Q: What does r2SCAN give for Pt2Sc2Sn (C2/c)?
A: The ε2 at 0.5 eV excluding the intraband (Drude) term is 54, the ε2 at 0.75 eV excluding the intraband (Drude) term is 47, the ε2 at 1 eV excluding the intraband (Drude) term is 39, the ε2 at 1.25 eV excluding the intraband (Drude) term is 27, the ε2 at 1.5 eV excluding the intraband (Drude) term is 20 and the ε2 at 2 eV excluding the intraband (Drude) term is 18.